| Crystal | Method | Remark | Result | measured |
|---|---|---|---|---|
| TaB2(10-11) deposited on LaZn(110) | r²SCAN+rVV10 | - | separation work 2.54 J/m2; shortest nearest-neighbour distance across the interface 2.26 angstrom; Φ(TaB2) − Φ(LaZn) 1.42 eV | - |
| Cd(0001)/ε-TaN-type TaN(11−20) stack | r²SCAN+rVV10 | - | ideal work of separation (W_sep) 1.02 J/m2; interfacial work of adhesion (bounded above by 2γ of the metal) 0.919 J/m2; equilibrium contact angle 0 degrees; separation between the metal and substrate slabs 2.68 angstrom | - |
| R-3m RbLuS2(0001) on I-42d CuGaSe2(101) | r²SCAN+rVV10 | - | separation work 0.276 J/m2; shortest nearest-neighbour distance across the interface 3.38 angstrom; interface dipole -2.59 eV | - |
| F-43m BAs(110) on Fd-3m Ge(110), fit 2 | r²SCAN+rVV10 | - | separation work 1.99 J/m2; shortest nearest-neighbour distance across the interface 2.03 angstrom; interface dipole 0.402 eV | - |
| Cmce LaOS(110) on P-3m1 La2O3(01-11) | r²SCAN+rVV10 | - | separation work 0.909 J/m2; shortest nearest-neighbour distance across the interface 2.31 angstrom; interface dipole -0.232 eV | - |
| ScGe(001) deposited on AsS2(100) | r²SCAN+rVV10 | this method failed a lab check: work of separation | separation work 1.78 J/m2 | - |
| Mg(0001) deposited on MoSi2(001) | r²SCAN+rVV10 | - | separation work 2.08 J/m2; shortest nearest-neighbour distance across the interface 2.58 angstrom; Φ(Mg) − Φ(MoSi2) -0.753 eV | - |
| bilayer HfTe3 | r²SCAN+rVV10 | this method failed a lab check: work of separation | interfacial work of separation 0.381 J/m2 | - |
| cubic CdS(110) deposited on Cs2PtCl6(110) | r²SCAN+rVV10 | - | separation work 0.205 J/m2; shortest nearest-neighbour distance across the interface 2.72 angstrom; interface dipole -0.0420 eV | - |
| I41/amd ZrSiO4(100) on F-43m CdSe(110) | r²SCAN+rVV10 | - | separation work 0.836 J/m2; shortest nearest-neighbour distance across the interface 2.24 angstrom; interface dipole 0.0232 eV | - |
| PtGe(001) deposited on trigonal Si3N4(10-10) | r²SCAN+rVV10 | this method failed a lab check: work of separation | separation work 2.21 J/m2 | - |
| hexagonal Co(0001) deposited on AlB2(0001) | r²SCAN+rVV10 | - | separation work 4.16 J/m2; shortest nearest-neighbour distance across the interface 1.98 angstrom; Φ(Co) − Φ(AlB2) -1.29 eV | - |
| ZrAl3(001) deposited on CaF2(111) | r²SCAN+rVV10 | this method failed a lab check: work of separation | separation work 0.488 J/m2 | - |
| Ag(001) on ZrO2(210) (polar orthorhombic hafnia structure) | r²SCAN+rVV10 | this method failed a lab check: a work of adhesion's change between two substrates | ideal work of separation (W_sep) 0.860 J/m2; interfacial work of adhesion (bounded above by 2γ of the metal) 0.860 J/m2; equilibrium contact angle 110 degrees | Ag on ZrO2: work of adhesion 0.43 J/m² (liquid metal) |
| P-4m2 Ga2AsP(100) [zincblende (110)] on P63mc AlN(11-20) | r²SCAN+rVV10 | - | separation work 1.25 J/m2; shortest nearest-neighbour distance across the interface 1.82 angstrom; interface dipole 0.969 eV | - |
| ThTe(110) deposited on CoB(210) | r²SCAN+rVV10 | - | separation work 2.98 J/m2; shortest nearest-neighbour distance across the interface 2.56 angstrom; Φ(ThTe) − Φ(CoB) -2.75 eV | - |
| LiO(10-12) deposited on YPtSb(100) | r²SCAN+rVV10 | - | separation work 3.06 J/m2; shortest nearest-neighbour distance across the interface 1.97 angstrom; interface dipole 0.634 eV | - |
| NbIr3(111) deposited on TaSb2(10-1) | r²SCAN+rVV10 | - | separation work 2.42 J/m2; shortest nearest-neighbour distance across the interface 2.57 angstrom; Φ(NbIr3) − Φ(TaSb2) 0.455 eV | - |
| NaBr(100) deposited on SrS(100) | r²SCAN+rVV10 | - | separation work 0.718 J/m2; shortest nearest-neighbour distance across the interface 2.87 angstrom; interface dipole 0.174 eV | - |
| Cu(110) deposited on Tm2O3(110) | r²SCAN+rVV10 | this method failed a lab check: work of separation | separation work 1.80 J/m2 | - |
| NdPO4(001) deposited on ErNiSb(110) | r²SCAN+rVV10 | - | separation work 1.43 J/m2; shortest nearest-neighbour distance across the interface 2.17 angstrom; interface dipole 0.0162 eV | - |
| HgCdO2(100) deposited on Cu2HgSiSe4(110) | r²SCAN+rVV10 | - | separation work 0.460 J/m2; shortest nearest-neighbour distance across the interface 2.01 angstrom; interface dipole -0.214 eV | - |
| RbLaS2(10-11) deposited on GaAs(110) | r²SCAN+rVV10 | - | separation work 0.435 J/m2; shortest nearest-neighbour distance across the interface 2.26 angstrom; interface dipole -1.79 eV | - |
| Immm Nb3B4(001) on F-43m BP(110) | r²SCAN+rVV10 | this method failed a lab check: work of separation | separation work 3.49 J/m2 | - |